Calculated properties

DFT-r2SCAN run on TaC (Fm-3m), added Ge atom, having taken the site of one C, which it pushed off finished: net Bader charge of germanium = -0.66 e, Ge magnetic moment = 0 μ_B, relaxation volume ΔV_rel = 22.2 Å3, closest Ge-C contact = 1.93 Å, closest Ge-Ta contact = 2.46 Å